First-principles data

Crystal, lab value, Functional, Remark, Result
amorphous Al0.9Hf0.1O1.13N0.28 on GaN, -, r²SCAN with hybrid band edges, a learned potential made the glass; this method failed a lab check: barrier for electrons, electron barrier 1.953 eV
hexagonal tungsten diselenide (0001) with a cubic titanium nitride (100) overlayer, -, r²SCAN+rVV10 with HSE06 band edges, this method failed a lab check: a barrier's change between two metals on one substrate, electron barrier 0.33 eV; hole barrier 1.08 eV
TaSi2 on InAs(110), -, r²SCAN with HSE06 band edges, this method failed a lab check: a barrier's change between two contacts on one III–V crystal; this method failed a lab check: a barrier's change between two nitrides or other such compounds on Si or Ge, electron barrier -0.27 eV; hole barrier 0.52 eV
cubic SiGe(110) with a cubic Co2MnSi(110) overlayer, -, r²SCAN+rVV10 with HSE06 band edges, this method failed a lab check: a barrier's change between two metals on one substrate, electron barrier 0.62 eV; hole barrier 0.39 eV
rutile-type zinc fluoride (100)/cobalt(0001) interface, -, r²SCAN+rVV10 with HSE06 band edges, the interface didn't stay intact, electron barrier 2.01 eV
Pd2B on Si(001), -, r²SCAN with HSE06 band edges, this method failed its lab check, electron barrier 0.59 eV; hole barrier 0.53 eV
berlinite-type gallium phosphate (01−12)/CuPd(110) interface, -, r²SCAN+rVV10 with HSE06 band edges, -, electron barrier 2.82 eV
Pm-3m ZrIr3(110) on Pnma LaCrO3(100), -, r²SCAN+rVV10 with HSE06 band edges, this method failed a lab check: a barrier's change between two metals on one substrate, electron barrier 2.10 eV; hole barrier 2.31 eV
dizirconium silicide–silicon(110) interface, -, r²SCAN with HSE06 band edges, this method failed its lab check, electron barrier 0.34 eV; hole barrier 0.78 eV
wolframite-type magnesium tungstate (−111)/palladium(111) interface, -, r²SCAN+rVV10 with HSE06 band edges, -, electron barrier 1.40 eV
LuSi on 3C-SiC(110), -, r²SCAN with HSE06 band edges, this method failed its lab check, electron barrier 0.79 eV; hole barrier 1.43 eV
orthorhombic barium germanate (001) with a cubic niobium monoxide (100) overlayer, -, r²SCAN+rVV10 with HSE06 band edges, this method failed a lab check: a barrier's change between two metals on one substrate, electron barrier 0.52 eV; hole barrier 4.99 eV
Fm-3m HoAs(100) on Cm AlGa3N4(010) [wurtzite (11-20)], -, r²SCAN+rVV10 with HSE06 band edges, this method failed a lab check: a barrier's change between two metals on one substrate; 4f levels left out, electron barrier 1.47 eV; hole barrier 2.26 eV
tetragonal silver gallium telluride (101) with a cubic MgCu2(110) overlayer, -, r²SCAN+rVV10 with HSE06 band edges, this method failed a lab check: a barrier's change between two metals on one substrate, electron barrier 0.30 eV; hole barrier 0.75 eV
tetragonal Cu2CdGeTe4(110) with a trigonal silicon ditelluride (10-10) overlayer, -, r²SCAN+rVV10 with HSE06 band edges, this method failed a lab check: a barrier's change between two metals on one substrate, electron barrier 0.41 eV; hole barrier 0.11 eV
Hf on α-Ga2O3(0001), -, r²SCAN with HSE06 band edges, this method failed its lab check, electron barrier -0.49 eV; hole barrier 5.12 eV
gallium–aluminum antimonide (110) interface, -, r²SCAN with HSE06 band edges, this method failed a lab check: a barrier's change between two contacts on one III–V crystal; this method failed a lab check: a barrier's change between two nitrides or other such compounds on Si or Ge, electron barrier 1.09 eV; hole barrier 0.48 eV
terbium–3C-SiC(110) interface, "Tb on SiC (3C): Schottky barrier for electrons = 0.35 eV (n-type, as-deposited contact)", r²SCAN with HSE06 band edges, this method failed its lab check; 4f levels left out, electron barrier 0.64 eV; hole barrier 1.59 eV
Im-3m Mo(100) on P4/nmm AgLaOS(001), -, r²SCAN+rVV10 with HSE06 band edges, this method failed a lab check: a barrier's change between two metals on one substrate, electron barrier 0.11 eV; hole barrier 2.28 eV
NbPd3–gallium nitride (000-1) interface, -, r²SCAN with HSE06 band edges, this method failed its lab check, electron barrier 1.16 eV; hole barrier 1.99 eV
ditantalum boride–SiGe(100) interface, -, r²SCAN with HSE06 band edges, this method failed its lab check, electron barrier 0.54 eV; hole barrier 0.49 eV
cubic magnesium ditelluride (100) with a cubic gold(111) overlayer, -, r²SCAN+rVV10 with HSE06 band edges, this method failed a lab check: a barrier's change between two metals on one substrate, electron barrier 1.02 eV; hole barrier 0.72 eV
Zn0.6Ho0.4O1.2–gallium nitride interface, -, r²SCAN with hybrid band edges, a learned potential made the glass; this method failed a lab check: barrier for electrons; 4f levels left out, electron barrier 0.154 eV
copper–indium arsenide (100) interface, "Cu on InAs: Schottky barrier for holes = 0.38 eV ((110) face, 80 K, p-type, atomically clean or etched surface)", r²SCAN with HSE06 band edges, this method failed a lab check: a barrier's change between two contacts on one III–V crystal; this method failed a lab check: a barrier's change between two nitrides or other such compounds on Si or Ge, electron barrier -0.33 eV; hole barrier 0.58 eV
Y3Si5–zinc telluride (110) interface, -, r²SCAN with HSE06 band edges, this method failed a lab check: a barrier's change between two contacts on one III–V crystal; this method failed a lab check: a barrier's change between two nitrides or other such compounds on Si or Ge, electron barrier 0.95 eV; hole barrier 1.01 eV
titanium nitride (100)–monolayer antimony telluride interface, -, r²SCAN+rVV10 with HSE06 band edges, "this method failed a lab check: a barrier's change between two contacts, against spectra", electron barrier -0.445 eV; hole barrier 1.179 eV
orthorhombic SrCaGe(001) with a tetragonal Gd2BiO2(001) overlayer, -, r²SCAN+rVV10 with HSE06 band edges, this method failed a lab check: a barrier's change between two metals on one substrate; 4f levels left out, electron barrier 0.62 eV; hole barrier 0.24 eV
tetragonal magnesium tantalate (100) with a tetragonal molybdenum monoboride (001) overlayer, -, r²SCAN+rVV10 with HSE06 band edges, this method failed a lab check: a barrier's change between two metals on one substrate, electron barrier 0.92 eV; hole barrier 3.52 eV
molybdite-type molybdenum trioxide (100)/platinum(001) interface, -, r²SCAN+rVV10 with HSE06 band edges, -, electron barrier 0.39 eV
niobium dihydride–zinc oxide (10-10) interface, -, r²SCAN with HSE06 band edges, this method failed its lab check, electron barrier -0.03 eV; hole barrier 2.53 eV
Im-3m W(110) on Pnma GdAlO3(100), -, r²SCAN+rVV10 with HSE06 band edges, this method failed a lab check: a barrier's change between two metals on one substrate; 4f levels left out, electron barrier 2.77 eV; hole barrier 4.07 eV
TiPdGe–H-terminated diamond(111) interface, -, r²SCAN with HSE06 band edges, this method failed its lab check, electron barrier 4.77 eV; hole barrier 0.53 eV